{"formula": "vacuum-separated HfO₂ (111) slab containing 2 cation planes and constructed from the non-centrosymmetric orthorhombic structure (space group Pca2_1)", "case": "polar axis ∥ c, adsorbate-free", "xc": "r2SCAN on r2SCAN+rVV10 geometries", "remark": "not checked against measurements; includes the effect of the field from its faces' net charge", "surface excess energy per unit area relative to the parent crystal, averaged over both sides [J/m^2]": 1.363, "energy with respect to the bulk monoclinic (P21/c) phase [meV per cation]": 1016.8}
{"formula": "vacuum-separated ZrO₂ (111) slab containing 2 cation planes and constructed from the non-centrosymmetric orthorhombic structure (space group Pca2_1)", "case": "polar axis: c, supercell: 1x2, area: 92 Å², O²⁻ moved from − face to + face: 1 per supercell, face signs: as-cut polarization", "xc": "LDA on r2SCAN+rVV10 geometries", "remark": "not checked against measurements; the film left that phase as it relaxed, and what it became depends on the search", "surface excess energy per unit area relative to the parent crystal, averaged over both sides [J/m^2]": 1.275, "energy with respect to the bulk monoclinic (P21/c) phase [meV per cation]": 950.6, "energy change relative to the bare film per pair of surface charges added (negative = favorable) [eV]": -1.524, "vacuum level difference between the polar faces (positive minus negative) [eV]": 0.03}
{"formula": "a free-standing (101) film of 2 cation layers cut from tetragonal (P42/nmc) Hf0.5Zr0.5O2", "case": "indexed on a 3.6 × 3.6 × 5.2 Å cell, Hf and Zr in alternate planes, in-plane lattice relaxed, with areas as cut, bare", "xc": "one-shot HSE06 on r2SCAN+rVV10 orbitals and geometries", "remark": "not checked against measurements; the film left that phase as it relaxed, and what it became depends on the search", "surface excess energy per unit area relative to the parent crystal, averaged over both sides [J/m^2]": 0.751, "energy with respect to the bulk monoclinic (P21/c) phase [meV per cation]": 654.2}